Calculated properties

With hybrid DFT (HSE06), we obtain for RuSbS [P2_1, No. 4] a calculated band gap of 1.69 eV.